Computed values

lead manganese fluoride (PbMn2F6) (space group No. 162) (on the lattice of PbCo2F6) was studied in r²SCAN, where its electron band mass equals 0.62 m₀. PbHg3S2Se2 (space group Pmm2) (Amm2 order) was studied in PBEsol, where its electron band mass equals 0.43 m₀. Within vdW-DF2, Sr4Ba2N3H3 (space group No. 12) (+1% biaxial strain in the (010) plane) is found to have an electron band mass of 0.58 m₀. Within HSE06, C9Fe3O9Te2 (space group P-1) (at 1 GPa) is found to have an electron band mass of 3.94 m₀. Within r²SCAN, barium strontium bismuth oxide (BaSrBi4O8) (space group No. 8) is found to have an electron band mass of 0.45 m₀. scheelite-type lanthanum arsenate was studied in PBEsol, where its electron band mass equals 0.58 m₀. Within BLYP+D3, cesium potassium silver oxide (Cs2KAg3O6) (space group No. 12) (remark: doubtful) is found to have an electron band mass of 1.16 m₀. lead cadmium sulfide (PbCdS2) (space group No. 156) was studied in PBEsol, where its electron band mass equals 0.39 m₀. Within OFR2, Zn2Cd2SSe2Te (space group Amm2) is found to have an electron band mass of 0.09 m₀. Within LDA, LuAP (LuAlO3) (space group No. 160) is found to have an electron band mass of 1.29 m₀. Li4OBr2 (space group No. 139) (-1% biaxial strain in the (110) plane) was studied in r²SCAN-L, where its electron band mass equals 0.46 m₀. indium rhodium fluoride (InRhF6) (space group No. 148) was studied in mBEEF, where its electron band mass equals 1.82 m₀. Within HSE06, BaBi2S6 (space group P-31m) is found to have an electron band mass of 0.26 m₀. C5H5BrClN (space group No. 29) (at 1.5 GPa) was studied in HSE06+D3(BJ), where its electron band mass equals 2.61 m₀. Within PBEsol, SnC (space group P63mc) (+0.8% uniaxial strain along [11-20]) is found to have an electron band mass of 0.09 m₀. Within HSE06, magnesium tin sulfide (Mg2SnS4) (space group No. 164) is found to have an electron band mass of 0.26 m₀.